Q: What does r2SCAN meta-GGA give for orthorhombic Ag6Ni2RhAu3 intermetallic in Cmmm?
A: The K_0 is 135 GPa.

Q: What does r2SCAN meta-GGA give for the (100) face of tetragonal RbSrCl2Br in P4/mbm (7.6 Å thick layer)?
A: The electron affinity χ is 1.7 eV.

Q: What does r2SCAN-L give for Ag12Zn3Ga in P4/mmm?
A: The average DOS within approximately ±0.4 eV of the Fermi level is 0.287 states/eV per atom.

Q: What does r2SCAN meta-GGA give for cubic NbFe intermetallic in Pm-3m?
A: The net magnetization is 0.5 Bohr magnetons per atom.

Q: What does MACE-MPA-0 (machine-learned potential) give for the (11-20) face of hexagonal ruthenium oxide (RuO3) in P6322 (4.7 Å thick layer)?
A: The surface energy per unit area is 0.0 J m-2.

Q: What does DFT (PBEsol) give for Fe substituting for Cu (FeCu) in CuAu-ordered CuInS2 in P-4m2 (1 out of 8)?
A: The energy of substitution is 0.9 eV.

Q: What does r2SCAN meta-GGA give for Sn substituting for Sb (site 3 of 3) in In2AsSb in Pm (1 in 6)?
A: The cell parameter a is 6.409 Å, the b is 4.402 Å, the unit-cell parameter c is 13.48 Å, the average of the 4 shortest interatomic distances from the doping site is 2.788 Å and the relative change in volume per atom is -0.228 %.

Task: estimate the r2SCAN meta-GGA result for the (001) face of tetragonal RhGa4 intermetallic in P-421c (6.5 Å thick layer).
Answer: ⟨d_NN⟩ 2.486 Å, extent of the slab's atomic coordinates along the surface normal 5.383 Å and shortest interatomic contact 2.457 Å

Q: What does PET-OMat-S (machine-learned potential) give for tetragonal Zr4CoAg intermetallic in P4/mmm?
A: The E_f is -0.2 eV atom⁻¹.

Task: estimate the PET-MAD-S 1.6 (machine-learned potential) result for Ge substituting for Sb (site 1 of 3) in In7AlAs5Sb3 in Pm (1 in 6).
Answer: energy of substitution 0.9 eV

Q: What does BEEF-vdW give for the (10-11) face of trigonal RaAs2O6 in P-31m (7.0 Å thick layer)?
A: The IP is 6.2 eV.

Q: What does HSE12 give for a (100) thin film of Ir2CoNi intermetallic (thickness ≈ 7 Å, Fe substituted for the outermost Co)?
A: The highest spin moment of any atom is 3.594 Bohr magnetons.

Task: estimate the DFT (PBEsol) result for tetragonal rubidium cadmium chloride (Rb3Cd2Cl7) in I4/mmm.
Answer: average volume per atom 29 A^3/atom

Q: What does PET-OMat-S (machine-learned potential) give for triclinic Ir4Pt4CuNi5 intermetallic in P-1?
A: The K_0 is 235 GPa.

Q: What does DFT-LDA give for monoclinic PbGe3STe3 in Cm?
A: The average volume per atom is 26 A^3/atom.

Q: What does HSE06 hybrid DFT give for Be2Pr2GeO7 in P-421m (remark: not the ground state)?
A: The computed E_g is 4.3 eV.

Q: What does r2SCAN+D3(BJ)-ATM give for a neutral Se vacancy (site 3 of 7) in Hf4SSe7 in Pm (24-atom cell, from the pure elements) (remark: doubtful: it includes the strain energy of another functional's geometry)?
A: The E_form is 4.2 eV.

Q: What does r2SCAN meta-GGA give for a neutral vacancy on the Al sublattice (VAl) in tetragonal scandium gallium aluminum nitride (ScGa3Al2N6) in P-4m2 (48-atom supercell, referenced to the pure elements)?
A: The E_form is 9.0 eV.

Q: What does HSE06 hybrid DFT give for Ti4N3 in Cmmm?
A: The average DOS within approximately ±0.4 eV of the Fermi level is 0.388 states/eV per atom.

Task: estimate the r2SCAN meta-GGA result for a 2D sheet of Si2Te.
Answer: work function Φ 4.2 eV

Task: estimate the r2SCAN meta-GGA result for orthorhombic lithium strontium arsenide (LiSrAs) in Pnma.
Answer: E_f -1.2 eV atom⁻¹

Q: What does r2SCAN meta-GGA give for the (010) face of monoclinic Ga2S2Te in Cc (6.9 Å thick layer)?
A: The IP is 5.7 eV.

Task: estimate the DFT-LDA result for the (100) surface of Ba4SbTe2Cl in I4/mmm (13.7 Å film) (remark: doubtful: it includes the strain energy of another functional's geometry).
Answer: surface energy per unit area 0.3 J m-2

Q: What does r2SCAN meta-GGA give for monoclinic BaSr3Ge2As4 in P21?
A: The E_f is -1.1 eV atom⁻¹.

Task: estimate the r2SCAN meta-GGA result for the (100) face of orthorhombic AgPSe in Pnma (6.1 Å thick layer).
Answer: work function Φ 4.6 eV

Task: estimate the r2SCAN+SOC result for a neutral vacancy on the La sublattice (VLa) in tetragonal lanthanum zirconium germanide (LaZrGe) in I4/mmm (30-atom supercell, referenced to the pure elements).
Answer: E_form 2.6 eV

Task: estimate the HSE06 hybrid DFT result for YTaGe in I4/mmm.
Answer: average DOS within approximately ±0.4 eV of the Fermi level 0.670 states/eV per atom

Task: estimate the HSE06 hybrid DFT result for tetragonal CaMg2Cu4 intermetallic in I4/mmm.
Answer: computed E_g 0.0 eV

Q: What does r2SCAN+D3(BJ)-ATM give for Li substituting for Na in NaBe4As3 in P4/mmm (1 in 8)?
A: The computed largest energy gap near the Fermi level is 0.498 eV and the computed energy gap between occupied and unoccupied states is 0.498 eV.

Q: What does optB88-vdW give for a (11-20) film of HfZrBiSb (about 10 Å thick, with As for the outermost Bi)?
A: The work function Φ is 3.9 eV.

Task: estimate the SevenNet-l3i5 (machine-learned potential) result for a neutral Si self-interstitial (Si_i) in hexagonal SrRh6Ge3Si in P-6m2 (33-atom supercell, referenced to the pure elements).
Answer: E_form 1.3 eV

Q: What does r2SCAN meta-GGA give for the (0001) face of trigonal CoNi3Cu2 intermetallic in P-3m1 (6.1 Å thick layer) (remark: doubtful)?
A: The net magnetization is 0.6 Bohr magnetons per atom.